reactant complex of the gas-phase ligand exchange Ti(N(CH3)2)4 + Al(CH3)2Cl → Ti(N(CH3)2)3Cl + Al(N(CH3)2)(CH3)2, spin singlet by ωB97M-V//ωB97X-D3(BJ) (remark: not checked against measurements) -> ΔH(298 K) relative to separated reactants -130.9 kJ mol⁻¹
amorphous In-Ga-Zn oxide (In:Ga:Zn = 3:1:1), Zn atom (bonded to 4 O; 3.94 Å from the defect) at an O vacancy with one H 4.0 Å away (charge -1; as H on metal; the missing O was bonded to 2 In and 2 Zn; the metals nearest to the vacant site are Ga at 1.6 Å, In at 1.6 Å, Zn at 2.1 Å, Ga at 3.2 Å and Zn at 3.4 Å) by LAK on r2SCAN geometries (remark: such values missed their lab check; a learned potential made the glass; it may ionize in a larger cell; metals trap two of the electrons, and in HSE06 such forms are almost never as stable as charge +1; the sign means little, as η is near 1) -> nuclear quadrupole coupling constant C_Q of ⁶⁷Zn -12.7 MHz
regular Hf-O bond near the interface of amorphous-SiO2-supported orthorhombic HfO2(100), 0.6 Å into the orthorhombic HfO2 from interface 1, total charge 0, reaction: Hf-O + H2O → Hf-OH + H-O by HSE06 (remark: one path at one site in one model; not checked against measurements) -> ΔE = E_final − E_initial 0.16 eV
α-cristobalite SiO2(101) with 4.9 single silanols per nm², reaction O-Zr(C5H5)(NMe2)2* + O → O-Zr(C5H5)(NMe2)(NMeCH2)* + OH (hydrogen abstraction by a radical; following O-H* + ZrCp(NMe2)3 → O-Zr(C5H5)(NMe2)2* + HNMe2; the grafted Zr is bonded to one O of the surface), 1.63 nm² cell by rev-vdW-DF2//r2SCAN+rVV10 (remark: not checked against measurements) -> reaction energy from separated reactants to separated products -0.77 eV
Ru(0001) surface with a monolayer of hydrogen adsorbed at fcc hollow sites, C atom (in C16H40N4Ta, which has no bond to the surface; bonded to 2 H, N and C; one of 6 alike) of reacted Ta(NtBu)(NEt2)3 (turned into C16H40N4Ta (with H from the slab, with no bond to the surface)), 0.63 nm⁻² coverage by r2SCAN+rVV10 (remark: other products may be lower) -> d_min(C–H) 1.09 Å, max. C-H bond distance 1.10 Å, bond length d(C-N) 1.46 Å, d_C-C 1.52 Å, height relative to the topmost heavy atom of the surface before adsorption 6.3 Å
amorphous Ga-Zn-O with Ga:Zn = 1:1, O atom (bonded to 2 Ga and 1 Zn; 2.22 Å from the defect) at an O vacancy (charge +2; the missing O was bonded to 2 Ga and 2 Zn; nearest metals Ga at 1.8 Å, Ga at 2.0 Å, Zn at 2.1 Å, Zn at 2.6 Å and Zn at 3.4 Å) by r2SCAN (remark: not checked against measurements; a learned potential made the glass; without the cell's charged background, about 0.2 eV higher per unit of positive charge; with the core hole its sign may differ) -> O 1s XPS binding energy shift (initial-state approximation) referenced to the mean of all O sites in the defect-free film 0.36 eV, initial-state ΔBE(O 1s) vs. the same atom without the defect 0.70 eV
clean W(110) surface, Ru atom (in C8H10O2Ru; bonded to 6 C, and to 2 W of the surface) of the adsorbed product of the step Ru(dmbd)(CO)3 → Ru(dmbd)(CO)2* + CO* (dmbd = 2,3-dimethylbutadiene), 0.88 nm⁻² coverage by r2SCAN ΔSCF on r2SCAN+rVV10 geometries (remark: not checked against measurements; the product may have lower forms; less sure for a transition metal in a compound) -> core-level Ru 3d5/2 binding-energy shift (relative to Ru bonded to 7 C in gaseous Ru(dmbd)(CO)3, after adding the adsorbate-free surface's work function) -2.16 eV, initial-state part of the Ru 3d5/2 shift (relative to Ru bonded to 7 C in gaseous Ru(dmbd)(CO)3, after adding the adsorbate-free surface's work function) 0.45 eV, final-state (screening) part of the Ru 3d5/2 shift (relative to Ru bonded to 7 C in gaseous Ru(dmbd)(CO)3, after adding the adsorbate-free surface's work function) -2.61 eV
the aqueous cleavage of the Si-O bond of SiF3-OSiH3 (a cluster model of SiO2) by HF, 2 further explicit waters, etchant at 1 mol/L, associative path by ωB97M-V/SMD//B3LYP-D4 (remark: this method missed its lab check) -> ΔG(separated reactants → reactant complex) at 25 °C 23.0 kJ mol⁻¹, Gibbs free energy of the first transition state (Si-F bond formation and H transfer) relative to the separated reactants at 25 °C 29.2 kJ mol⁻¹, Gibbs free energy of the first intermediate (adduct) relative to the separated reactants at 25 °C 11.5 kJ mol⁻¹, Gibbs free energy ΔG at 25 °C of the second transition state, in which the Si–O bond forms and hydrogen is transferred, referenced to infinitely separated reactants 42.5 kJ mol⁻¹, G(INT2, adduct) − G(separated reactants) at 25 °C 4.2 kJ mol⁻¹, G_rel of the 3rd TS (Si-O bond-breaking step, T = 25 °C, zero at isolated reactants) 32.6 kJ mol⁻¹